Computed values

lutetium(III) fluoride (space group P-3c1), +2.4% uniaxial strain along [0001] by PBE+D3 => computed minimum direct band gap 8.118 eV